DFT results

Q: What does r2SCAN+rVV10 give for the (001) surface of CsBa3CN5F4 (Cmme, orthorhombic)?
A: The semilocal IP is 1.88 eV and the semi-local DFT electron affinity (EA) is -1.24 eV.

Task: estimate the r2SCAN+rVV10 result for the (110) surface of chalcopyrite LiInSe2 (I-42d) (against: water).
Answer: semilocal IP 6.30 eV and semi-local DFT electron affinity (EA) 4.08 eV

Q: What does r2SCAN+rVV10 give for the (011) surface of GeAs2O7 (P-1)?
A: The semilocal IP is 9.85 eV and the semi-local DFT electron affinity (EA) is 6.31 eV.

Q: What does r2SCAN+rVV10 give for the (010) surface of HfLu3K3RbO7N (Pmn2_1, orthorhombic)?
A: The semilocal IP is 1.15 eV and the semi-local DFT electron affinity (EA) is -2.12 eV.

Task: estimate the r2SCAN+rVV10 result for the (0001) surface of Cd2SCl2 (P-3m1, trigonal).
Answer: semilocal IP 7.08 eV and semi-local DFT electron affinity (EA) 4.64 eV

Q: What does r²SCAN give for the (110) surface of Bi2O3 (Cmcm, orthorhombic)?
A: The semilocal IP is 5.51 eV and the semi-local DFT electron affinity (EA) is 2.93 eV.

Q: What does r2SCAN+rVV10 give for the (0001) surface of LiAl(CO3)2 (R-3)?
A: The semilocal IP is 6.56 eV and the semi-local DFT electron affinity (EA) is 1.09 eV.

Experiment gives V2O5 (Pmmn) an electron affinity of 6.46 eV.
Q: What does r2SCAN+rVV10 give for the (111) surface of high-pressure δ-V2O5?
A: The semilocal IP is 7.95 eV and the semi-local DFT electron affinity (EA) is 6.31 eV.

Q: What does r2SCAN+rVV10 give for the (311) surface of BaTeCl (Cmce, orthorhombic)?
A: The semilocal IP is 4.12 eV and the semi-local DFT electron affinity (EA) is 3.03 eV.

Q: What does r2SCAN+rVV10 give for the (001) surface of Bi5SbO8(NO3)4 (P2)?
A: The semilocal IP is 8.01 eV and the semi-local DFT electron affinity (EA) is 5.59 eV.

Q: What does r2SCAN+rVV10 give for the (001) surface of WKCsS4 (Pnma, orthorhombic) (against: water)?
A: The semilocal IP is 5.36 eV and the semi-local DFT electron affinity (EA) is 3.25 eV.

Q: What does r2SCAN+rVV10 give for the (010) surface of VNbO2F6 (Amm2, orthorhombic)?
A: The semilocal IP is 10.03 eV and the semi-local DFT electron affinity (EA) is 7.20 eV.